formula	theory	remark	result	measured
Ti3SiC2 contact to InGaP2 (001)	r2SCAN with HSE06 band edges	this method failed a lab check: a barrier's change between two contacts on one III–V crystal; this method failed a lab check: a barrier's change between two nitrides or other such compounds on Si or Ge	Φ_Bn 0.61 eV; Φ_Bp 1.13 eV	-
interface between Pt (001) and rutile-structured SiO2 (100)	r2SCAN+rVV10 with HSE06 band edges	-	Φ_Bn 3.13 eV	Pt on SiO2 (amorphous): Schottky barrier for electrons 4.5 eV (film, metal-SiO2-Si(100) tunnel diodes, oxide 2-4 nm, mean value, C-V curves)
orthorhombic BaPd (010)/tetragonal ZrO2 (001) contact	r2SCAN+rVV10 with HSE06 band edges	this method failed a lab check: a barrier's change between two metals on one substrate	Φ_Bn 0.67 eV; Φ_Bp 5.02 eV	-
Fm-3m Ac(111) on P63mc CdBr2(0001) [4H polytype]	r2SCAN+rVV10 with HSE06 band edges	this method failed a lab check: a barrier's change between two metals on one substrate	Φ_Bn 0.56 eV; Φ_Bp 3.33 eV	-
Rh2Si on Si(111), with segregated P	r2SCAN with HSE06 band edges	this method failed its lab check	Φ_Bn 0.49 eV; Φ_Bp 0.63 eV	-
NbRh3 contact to c-BN (001)	r2SCAN with HSE06 band edges	this method failed its lab check	Φ_Bn 3.44 eV; Φ_Bp 2.34 eV	-
TaSn2 on 6H-SiC(000-1)	r2SCAN with HSE06 band edges	this method failed its lab check	Φ_Bn 2.22 eV; Φ_Bp 0.69 eV	-
trigonal TiSe2 (0001)/trigonal La2O3 (0001) contact	r2SCAN+rVV10 with HSE06 band edges	this method failed a lab check: a barrier's change between two metals on one substrate	Φ_Bn 4.05 eV; Φ_Bp 1.22 eV	-
interface between CuAu (101) and Li3PO4 (010)	r2SCAN+rVV10 with HSE06 band edges	-	Φ_Bn 4.64 eV	-
film of TaO2.14N0.24 on InAs	r2SCAN with hybrid band edges	a learned potential made the glass; this method failed its lab check	conduction band offset (CBO, TaO2.14N0.24 relative to InAs) 2.483 eV; valence band offset (VBO, barrier for holes) 2.064 eV	-
cubic HfIr3 (111)/trigonal SrSb2O6 (11-20) contact	r2SCAN+rVV10 with HSE06 band edges	this method failed a lab check: a barrier's change between two metals on one substrate	Φ_Bn 0.67 eV; Φ_Bp 4.18 eV	-
hexagonal MoP (10-10)/tetragonal NiF2 (110) contact	r2SCAN+rVV10 with HSE06 band edges	this method failed a lab check: a barrier's change between two metals on one substrate	Φ_Bn 2.59 eV; Φ_Bp 3.40 eV	-